First-principles data

Crystal & Symmetry & Method & Maximum spin moment within an atomic sphere [μ_B] \\
\hline
TlMgMnTe3 & P21/m & r2SCAN+rVV10 & 4.07 \\